Computed values

When the (110) facet of lithium thiogallate (LiGaS$_{2}$) [I$\bar{4}$2d, No. 122] (8.0 Å thin film) is calculated with HSE06@PBE, the VBM depth below vacuum is 7.12 eV.
When the (10$\bar{1}$0) facet of MgCdZnTe$_{3}$ [P6$_{3}$mc, No. 186] (3.9 Å thin film) is calculated with LDA, the VBM depth below vacuum is 5.55 eV.
When the (11-20) surface of ScAlN2 [P3m1] (6.7 Å film) is calculated with PBEsol, the VBM depth below vacuum is 4.43 eV.
When the (001) facet of monoclinic hafnium oxide [P2$_{1}$/c, No. 14] (7.8 Å thin film) is calculated with PBE, the VBM depth below vacuum is 7.25 eV.
We ran PBE on the (110) surface of ZrSiO4 [I41/amd] (9.4 Å film) and found that its VBM depth below vacuum is 7.79 eV.
When a 2D form of α-platinum dioxide [P6$_{3}$mc, No. 186] (layer count 5) is calculated with PBE+D3(BJ) (remark: doubtful), the VBM depth below vacuum is 6.82 eV.
When the (001) facet of alpha-lead fluoride (7.6 Å thin film) is calculated with PBEsol, the VBM depth below vacuum is 6.44 eV.
We ran TPSS on the (11-20) surface of K2PtC2 [P-3m1] (5.1 Å film) and found that its VBM depth below vacuum is 1.15 eV.
When the (001) facet of cubic nickel diphosphide (5.4 Å thin film) is calculated with WC, the VBM depth below vacuum is 5.02 eV.
When the (010) surface of SnSiO4 [Cmmm] (12.9 Å film) is calculated with MS2, the VBM depth below vacuum is 7.45 eV.
When the (111) facet of Ca$_{2}$OsH$_{6}$ [Fm$\bar{3}$m, No. 225] (8.3 Å thin film) is calculated with PBE, the VBM depth below vacuum is 3.78 eV.
We ran LDA on the (100) facet of ordered PbS$_{0.5}$Se$_{0.5}$ [Pmn2$_{1}$, No. 31] (8.6 Å thin film) and found that its VBM depth below vacuum is 4.76 eV.